1. inverse spinel diiron nickel tetraoxide (space group Imma), point defect Cu(Ni), 1 out of 4: DFT (PBEsol) (remark: doubtful) DOS near E_F (about ±0.4 eV) 0.609 states/eV per atom, spin polarization near the Fermi level -63.34 %, net magnetic moment of the simulation cell (spin only) 17.08 μ_B, highest spin magnetic moment among all atomic sites 3.240 μ_B
2. Fe8MgTa3 (space group P3m1), point defect V(Ta)^× (next to 12 Fe and 4 Ta), simulation box of 36 atoms: r2SCAN+rVV10 DOS near E_F (about ±0.4 eV) 0.671 states/eV per atom, spin polarization near the Fermi level -4.04 %, net magnetic moment of the simulation cell (spin only) 44.76 μ_B, highest spin magnetic moment among all atomic sites 2.441 μ_B
3. IrO2 (iridium(IV) oxide) (space group P4_2/mnm), point defect Co(Ir), with 12.5% cobalt: r2SCAN meta-GGA DOS near E_F (about ±0.4 eV) 0.463 states/eV per atom
4. Ta5NbAs3P3 (space group P3m1), S substituting for P (site 1 of 3), 1 in 9: HSE06 hybrid DFT DOS near E_F (about ±0.4 eV) 0.136 states/eV per atom
5. GeHf2 (space group I4/mcm), point defect Bi(Ge), 1 out of 8: HSE12 DOS near E_F (about ±0.4 eV) 0.231 states/eV per atom
6. chromium gallium carbide MAX phase, point defect Pb(Ga), 1 out of 8: r2SCAN+rVV10 DOS near E_F (about ±0.4 eV) 0.705 states/eV per atom, spin polarization near the Fermi level 55.13 %, net magnetic moment of the simulation cell (spin only) 31.66 μ_B, highest spin magnetic moment among all atomic sites 2.119 μ_B
7. Pt4Sc5Zn (space group P4/mmm), point defect Au(Pt) (next to 5 Pt, 8 Sc and 1 Zn), 1 out of 16: AM05 DOS near E_F (about ±0.4 eV) 0.669 states/eV per atom
8. S8SnTa2W (space group P1), point defect P(S) (site 4 of 8), 1 out of 16: optB88-vdW DOS near E_F (about ±0.4 eV) 0.321 states/eV per atom
9. TiCrC (space group P-62m), F substituting for C (9-fold site), 1 in 9: r2SCAN meta-GGA DOS near E_F (about ±0.4 eV) 0.501 states/eV per atom, spin polarization near the Fermi level -48.62 %, net magnetic moment of the simulation cell (spin only) 10.68 μ_B, highest spin magnetic moment among all atomic sites 1.481 μ_B
10. Pt2Se3 (space group C2/m), point defect V(Pt)^× (next to 6 Se), simulation box of 30 atoms: DFT-LDA DOS near E_F (about ±0.4 eV) 0.462 states/eV per atom
11. Ga2Rh3S2 (space group R-3m): r2SCAN meta-GGA DOS near E_F (about ±0.4 eV) 0.388 states/eV per atom, Voigt–Reuss–Hill shear modulus 61.94 GPa, VRH-averaged elastic modulus E 159.3 GPa, second-order elastic constant C11 226.5 GPa, second-order elastic constant C12 81.93 GPa, second-order elastic constant C13 78.63 GPa
12. As2BaPt2 (space group I4/mmm), point defect V(Pt)^×, simulation box of 25 atoms: r2SCAN meta-GGA DOS near E_F (about ±0.4 eV) 0.395 states/eV per atom
13. Ga4Ni3Y2Zn (space group P-4m2): DFT-LDA DOS near E_F (about ±0.4 eV) 0.626 states/eV per atom
14. Fe2KLaO6 (space group P4/mmm), point defect V(La)^×, simulation box of 40 atoms: r2SCAN+rVV10 DOS near E_F (about ±0.4 eV) 0.247 states/eV per atom, spin polarization near the Fermi level -8.69 %, highest spin magnetic moment among all atomic sites 3.118 μ_B
15. Al5Co2PtRu2 (space group P4mm), point defect V(Al)^× (site 2 of 5), simulation box of 40 atoms: r2SCAN meta-GGA DOS near E_F (about ±0.4 eV) 0.522 states/eV per atom, spin polarization near the Fermi level -5.28 %, highest spin magnetic moment among all atomic sites 0.533 μ_B
16. NiRu2W (space group P4/mmm), point defect Co(Ni), 1 out of 8: r2SCAN meta-GGA DOS near E_F (about ±0.4 eV) 0.615 states/eV per atom
17. Sr5BiAs2 (space group Fmmm), Ni substituting for As, 1 in 8: r2SCAN meta-GGA (remark: doubtful) DOS near E_F (about ±0.4 eV) 0.150 states/eV per atom, net magnetic moment of the simulation cell (spin only) 3 μ_B
18. Pt4Se10Sn (space group P-3m1), point defect Se(Pt)^× (site 2 of 2), simulation box of 45 atoms: r2SCAN+D3(BJ) DOS near E_F (about ±0.4 eV) 0.151 states/eV per atom
19. GeTi2 (space group P4/nmm), point defect Zr(Ti) (5-fold site), 1 out of 16: DFT (PBEsol) DOS near E_F (about ±0.4 eV) 0.874 states/eV per atom
20. Co4HfV (space group F-43m), point defect Va(Hf)^×, simulation box of 24 atoms: optB86b-vdW DOS near E_F (about ±0.4 eV) 1.519 states/eV per atom, highest spin magnetic moment among all atomic sites 0.018 μ_B
21. YbB2 (space group P6/mmm), Ga substituting for B, 1 in 36: DFT (PBEsol) (remark: doubtful) DOS near E_F (about ±0.4 eV) 2.969 states/eV per atom
22. Al5CuHf (space group P4/mmm), point defect V(Hf)^×, simulation box of 28 atoms: r2SCAN meta-GGA DOS near E_F (about ±0.4 eV) 0.350 states/eV per atom
23. Mg2AuZn3 (space group R-3m), Pb substituting for Mg, 12.5% Pb: r2SCAN+SOC (remark: doubtful) DOS near E_F (about ±0.4 eV) 0.268 states/eV per atom
24. HfS2SnTe2 (space group Cm), point defect Sb(Te) (site 3 of 3), 1 out of 12: DFT (PBEsol) (remark: doubtful: this method may have relaxed the cell to another structure than the given one) DOS near E_F (about ±0.4 eV) 0.305 states/eV per atom
25. Ca2MgZn3 (space group R-3m), point defect Cd(Zn), 1 out of 12: HSE12s DOS near E_F (about ±0.4 eV) 0.505 states/eV per atom
26. AgAl4Ni3 (space group P4/mmm), point defect Ni(Ag)^×, simulation box of 32 atoms: DFT (PBEsol) DOS near E_F (about ±0.4 eV) 0.390 states/eV per atom
27. InNi6Ta (space group P4/mmm), point defect V(Ni)^× (next to 8 Ni and 4 Ta), simulation box of 32 atoms: BEEF-vdW (remark: doubtful: the average over energy may be far from the value at the Fermi level itself, and can even change the other way) DOS near E_F (about ±0.4 eV) 0.420 states/eV per atom
28. Ba2Nb5O9 (space group P4/mmm): HISS DOS near E_F (about ±0.4 eV) 0.110 states/eV per atom
29. CuPd2Sn (space group P4/mmm), point defect Sn(Pd)^×, simulation box of 32 atoms: optB88-vdW DOS near E_F (about ±0.4 eV) 0.441 states/eV per atom
30. CuO6Pd3 (space group Cmmm), point defect V(Pd)^× (4-fold site), simulation box of 30 atoms: DFT (PBEsol) DOS near E_F (about ±0.4 eV) 0.512 states/eV per atom
31. YNi2Zn3 (space group P6/mmm), neutral Y-on-Ni antisite, 36-atom cell: HSE12s DOS near E_F (about ±0.4 eV) 0.436 states/eV per atom
32. UFe2P2 (space group I4/mmm), Ru substituting for Fe, 1 in 10: DFT (PBEsol) DOS near E_F (about ±0.4 eV) 1.474 states/eV per atom, spin polarization near the Fermi level 11.69 %, net magnetic moment of the simulation cell (spin only) 1.588 μ_B, highest spin magnetic moment among all atomic sites 0.645 μ_B